| compound | symmetry | system | functional | result |
|---|---|---|---|---|
| orthorhombic BaSi2O2N2 | Pbcn, no. 60 | Si-site vacancy | r²SCAN with HSE06 band edges | unpaired electrons (charge +4) 0.00; unpaired electrons (charge +2) 0.00; unpaired electrons (charge +1) 1; unpaired electrons (charge 0) 0.00; unpaired electrons (charge -1) 1; unpaired electrons (charge -4) 0.00 |
| ZrMo2O8 | C2/c | (11-1) surface, ending in 2 O over O | DFT (r2SCAN) | filled surface states above valence top 0.28 eV; tensile surface stress averaged over directions 1.3 N/m |
| tetragonal Tl10Hg3Cl16 | I4/m, no. 87 | neutral Hg-site vacancy, Wyckoff 4d, x = 0, y = 0.5, z = 0.25, mercury-rich growth conditions | r²SCAN+rVV10 | defect formation energy 2.89 eV |
| orthorhombic Ce3Tl5 | Cmcm, no. 63 | (111) surface plane, outermost layer Tl, subsurface Tl and Ce | DFT (r2SCAN) | moment within spheres of topmost atoms (Ce) 1.16 μB |